α-cristobalite SiO2(101) surface with 4.9 single silanols/nm², etch step (*CH2)Si(CH3)3 + H2O(g) → *CH3 + Si(CH3)3(OH)(g) (H2O breaking the last Si-C back bond), 1.63 nm² supercell by r2SCAN+rVV10 -> equilibrium length of the product's new C-H bond 1.09 angstrom